r²SCAN predicts that ordered NiIn0.25Al0.75 (space group P4/mmm, tetragonal) has an energy of formation of -0.53 eV per atom.
RPA@r²SCAN gives InSiCN (space group P3m1, trigonal) an energy of formation of -0.15 eV per atom.
TM gives Hf2RuPd (space group Fm-3m) an energy of formation of -0.65 eV per atom.
r²SCAN+SOC predicts that NbPt (space group Pmma) has an energy of formation of -0.68 eV per atom.
HSE06 predicts that MgZnP (space group C2/m, monoclinic) has an energy of formation of -0.40 eV per atom.
PBEsol predicts that Ti6ZnAs2 (space group P-62m) has an energy of formation of -0.64 eV per atom.
PET-OMat-S (machine-learned potential) gives AgSbSn (space group Pmc2_1, orthorhombic) an energy of formation of 0.07 eV per atom.
PBEsol predicts that ScPdNi4 (space group F-43m, cubic) has an energy of formation of -0.40 eV per atom.
LDA predicts that ordered Ga0.2Sc0.8N (space group I-4, tetragonal) (remark: doubtful: it includes the strain energy of another functional's geometry) has an energy of formation of -1.64 eV per atom.
HSE06 gives La3CuAl3Si2 (space group P-62m, hexagonal) an energy of formation of -0.62 eV per atom.
r²SCAN+D3(BJ)-ATM gives Sc2SnN (space group R-3m, rhombohedral) an energy of formation of -1.46 eV per atom.
r²SCAN predicts that MnAu2Ga (space group Fm-3m, cubic) has an energy of formation of -0.23 eV per atom.
PBEsol gives CoPt2Cu (space group P4/mmm, tetragonal) an energy of formation of -0.12 eV per atom.
r²SCAN gives Zr3Cu4Si2 (space group P-62m, hexagonal) an energy of formation of -0.57 eV per atom.
HSE06 predicts that Rb2AuI (space group R3m, rhombohedral) has an energy of formation of -0.93 eV per atom.
PET-MAD-S 1.6 (machine-learned potential) gives ZrTa2 (space group Fd-3m) an energy of formation of -0.08 eV per atom.
r²SCAN gives Cd4Hg2Se2Te3S (space group C2, monoclinic) an energy of formation of -0.49 eV per atom.
MS-B86bl gives In2CuAu (space group Amm2, orthorhombic) (remark: doubtful: it includes the strain energy of another functional's geometry) an energy of formation of -0.04 eV per atom.
AM05 predicts that ordered PtSi0.25Ge0.75 (space group Cm, monoclinic) (remark: doubtful: it includes the strain energy of another functional's geometry) has an energy of formation of -0.37 eV per atom.
PBEsol gives Ga2AlN2As (space group P3m1, trigonal) an energy of formation of -0.42 eV per atom.
OFR2 predicts that wakefieldite (yttrium orthovanadate) has an energy of formation of -3.16 eV per atom.
HSE06 predicts that InB3N3As (space group P3m1, trigonal) (remark: doubtful: it relaxed to a cell whose proportions differ from the given one's by over 8%) has an energy of formation of 0.03 eV per atom.
HSE06 predicts that Cd2AsCl (space group I-42d, tetragonal) has an energy of formation of -0.55 eV per atom.
r²SCAN+D3(BJ) predicts that HfSnSe2Te2 (space group P-3m1) has an energy of formation of -0.71 eV per atom.